Simulation summary

Ge/GaAs on AlAs(110) by HSE06 + SOC -> valence-band offset (Ge minus GaAs) 0.581 eV, calculated energy gap of Ge 0.670 eV, calculated energy gap of GaAs 1.27 eV; vs measured: the interface of Ge with GaAs: valence band offset 0.49 eV (Ge's edge is the higher, average over several GaAs faces, amorphous and crystalline Ge, photoemission)
interface of InP with ZnxMg1−xSe (x = 0.1875), (110) orientation, at the in-plane lattice constant of InP by HSE06 + SOC -> valence-band offset (InP minus Zn0.1875Mg0.8125Se) 1.20 eV, calculated energy gap of InP 1.38 eV, calculated energy gap of Zn0.1875Mg0.8125Se 3.21 eV
interface of SrSnO3 with SrZrO3, (001) orientation, at the in-plane lattice constant of SrSnO3 by a dielectric-dependent hybrid + SOC -> valence-band offset (SrSnO3 minus SrZrO3) -0.113 eV, calculated energy gap of SrSnO3 4.28 eV, calculated energy gap of SrZrO3 5.89 eV
interface of β-(AlxGa1−x)2O3 (x = 0.125) with β-(AlxGa1−x)2O3 (x = 0.375), (010) orientation, at the in-plane lattice constant of β-Al0.75Ga1.25O3 by a dielectric-dependent hybrid + SOC (remark: this method failed a lab check: barrier for holes) -> valence-band offset (β-Al0.25Ga1.75O3 minus β-Al0.75Ga1.25O3) -0.00801 eV
interface of β-AlGaO3 with β-(AlxGa1−x)2O3 (x = 0.625), (−201) orientation, at the in-plane lattice constant of β-Al0.5Ga1.5O3 by a dielectric-dependent hybrid + SOC (remark: this method failed a lab check: barrier for holes) -> valence-band offset (β-AlGaO3 minus β-Al1.25Ga0.75O3) 0.0894 eV
CdS/InAs0.625P0.375 on InAs0.5625P0.4375(110) by HSE06 + SOC -> valence-band offset (CdS minus InAs0.625P0.375) -1.16 eV, calculated energy gap of CdS 1.92 eV, calculated energy gap of InAs0.625P0.375 0.682 eV
interface of GaN with In0.125Al0.125Ga0.75N, (10−10) orientation, at the in-plane lattice constant of GaN by HSE06 + SOC (remark: this method failed a lab check: barrier for holes) -> valence-band offset (GaN minus In0.125Al0.125Ga0.75N) -0.0714 eV
interface of β-(AlxGa1−x)2O3 (x = 0.625) with β-Al1.5In0.25Ga0.25O3, (010) orientation, at the in-plane lattice constant of β-Al0.5Ga1.5O3 by a dielectric-dependent hybrid + SOC (remark: this method failed a lab check: barrier for holes) -> valence-band offset (β-Al1.25Ga0.75O3 minus β-Al1.5In0.25Ga0.25O3) 0.122 eV
interface of BaSnO3 with LaScxY1−xO3 (x = 0.25), (001) orientation, at the in-plane lattice constant of LaSc0.25Y0.75O3 by a dielectric-dependent hybrid + SOC -> valence-band offset (BaSnO3 minus LaSc0.25Y0.75O3) -0.330 eV, calculated energy gap of BaSnO3 2.68 eV, calculated energy gap of LaSc0.25Y0.75O3 6.61 eV
interface of BaSnxTi1−xO3 (x = 0.75) with KNbO3, (001) orientation, at the in-plane lattice constant of KNbO3 by a dielectric-dependent hybrid + SOC -> valence-band offset (BaSn0.75Ti0.25O3 minus KNbO3) -0.495 eV, calculated energy gap of BaSn0.75Ti0.25O3 4.71 eV, calculated energy gap of KNbO3 2.89 eV
interface of NaTaO3 with PbZrxGe1−xO3 (x = 0.25), (001) orientation, at the in-plane lattice constant of SrTiO3 by a dielectric-dependent hybrid + SOC -> valence-band offset (NaTaO3 minus PbZr0.25Ge0.75O3) -1.01 eV, calculated energy gap of NaTaO3 4.45 eV, calculated energy gap of PbZr0.25Ge0.75O3 3.25 eV
interface of GaP1−xSbx (x = 0.25) with GaP, (001) orientation, at the in-plane lattice constant of GaP0.75Sb0.25 by HSE06 + SOC -> valence-band offset (GaP0.75Sb0.25 minus GaP) 0.396 eV, calculated energy gap of GaP0.75Sb0.25 1.57 eV, calculated energy gap of GaP 1.74 eV
interface of Si1−xGex (x = 0.90625) with HgxZn1−xS (x = 0.375), (110) orientation, at the in-plane lattice constant of Ge by HSE06 + SOC -> valence-band offset (Si0.09375Ge0.90625 minus Hg0.375Zn0.625S) 1.51 eV, calculated energy gap of Si0.09375Ge0.90625 0.749 eV, calculated energy gap of Hg0.375Zn0.625S 1.80 eV
CdS0.25Se0.4375Te0.3125/In0.75Al0.25As0.75Sb0.25 on GaSb(110) by HSE06 + SOC -> valence-band offset (CdS0.25Se0.4375Te0.3125 minus In0.75Al0.25As0.75Sb0.25) -0.615 eV, calculated energy gap of CdS0.25Se0.4375Te0.3125 1.17 eV, calculated energy gap of In0.75Al0.25As0.75Sb0.25 0.515 eV
interface of GaAs1−xPx (x = 0.125) with Ge1−xSnx (x = 0.0625), (110) orientation, at the in-plane lattice constant of Ge by HSE06 + SOC -> valence-band offset (GaAs0.875P0.125 minus Ge0.9375Sn0.0625) -0.763 eV, calculated energy gap of GaAs0.875P0.125 1.39 eV, calculated energy gap of Ge0.9375Sn0.0625 0.482 eV
interface of GaP1−xSbx (x = 0.25) with GaAs, (001) orientation, at the in-plane lattice constant of GaAs by HSE06 + SOC -> valence-band offset (GaP0.75Sb0.25 minus GaAs) 0.0769 eV, calculated energy gap of GaP0.75Sb0.25 1.47 eV, calculated energy gap of GaAs 1.30 eV